Calculated properties

[DD-PBE0 on HSE06 geometries] w-AlN, substitutional As impurity at the N site (As_N), charge +1, spin 1/2, about C3v symmetry, nucleus: Al with 4 N at 1.90 to 1.91 Å, 3.13 Å from the atom with the most spin: quadrupole coupling eQVzz/h of ²⁷Al = 1.11 MHz, net spin on the atom (in its Voronoi cell) = 0.004 electrons
[r2SCAN on HSE06 geometries] α-Al2O3, C–N complex (C_O–N_O), charge +1, spin 1, about C1 symmetry, nucleus: Al with 5 O at 1.84 to 2.00 Å and 1 C at 2.14 Å, 2.14 Å from the atom with the most spin (remark: the ground state is unsure; the sign means little, as η is near 1): quadrupole coupling eQVzz/h of ²⁷Al = 2.75 MHz